Simulation summary

* Mg2InBi(001) surface [Pmmn], slab thickness = 10.5 Å: hybrid DFT (HSE06) calculated band-gap energy 0.00 eV
* Pd8Au [I4/mmm], (100) surface, 4.1 Å film: HSEsol calculated band-gap energy 0.00 eV
* Ca2LaGa6(10-10) surface [P6/mmm], slab thickness = 6.4 Å: HSEsol calculated band-gap energy 0.00 eV
* cobalt monosilicide(100) surface [Pnma], slab thickness = 5.3 Å: DFT-PBEsol calculated band-gap energy 0.00 eV
* Fe2Pt3Ni(110) surface [P4/mmm], slab thickness = 3.8 Å: hybrid DFT (HSE06) calculated band-gap energy 0.00 eV
* Mg2Pd3Sb(11-20) surface [P-3m1], slab thickness = 9.1 Å: r2SCAN+D3(BJ) calculated band-gap energy 0.00 eV
* lanthanum diantimonide [P4/nmm]: DFT-PBEsol calculated band-gap energy 0.00 eV [measured: LaSb2 (Cmce): band gap 0 eV (a metal, no gap)]
* CoNiPt2 [P4/mmm]: DFT (LDA) calculated band-gap energy 0.00 eV
* In2Al2N3P [Cmm2]: PBEsol+D3(BJ) calculated band-gap energy 0.00 eV
* ZrAuCu(11-20) surface [P-6m2], slab thickness = 8.9 Å: r2SCAN+SOC calculated band-gap energy 0.00 eV
* Li3AsSSe3 [Cm]: vdW-DF-cx calculated band-gap energy 1.61 eV
* NpOSe(100) surface [P4/nmm], slab thickness = 3.8 Å: SOGGA (remark: doubtful) calculated band-gap energy 0.00 eV